HSE06 predicts that O8SiSn2Ti (space group C2/m) has a calculated band gap E_g of 3.38 eV.
LDA gives MoS5SeW2 (space group Cm) an electron effective mass of 0.65 m₀.
MACE-MPA-0 (machine-learned potential) predicts that the (110) facet of Al2MnMo3 (space group P4mm) (film 8.7 angstroms in thickness) has a surface energy of 2.13 J/m2.
MACE-MPA-0 (machine-learned potential) predicts that the (100) facet of N2TaV (space group Imm2) (film 5.7 angstroms in thickness) has a surface energy of 1.88 J/m2.